Computed values

| compound | system | theory | remark | lg(k/s⁻¹), adsorbed state → TS, at 100 °C | lg(k/s⁻¹), adsorbed state → TS, at 200 °C | lg(k/s⁻¹), adsorbed state → TS, at 300 °C | lg(k/s⁻¹), adsorbed state → TS, at 400 °C |
|---|---|---|---|---|---|---|---|
| adsorbate-free GaN(10-10) | reaction NH3 → NH2* + H* (dissociative adsorption), 0.99 nm² surface cell | transition-state theory on HSE06-D3(BJ)//r2SCAN+rVV10 | r2SCAN+rVV10 missed its lab check on barriers | 11.6 | 11.8 | 12.0 | 12.1 |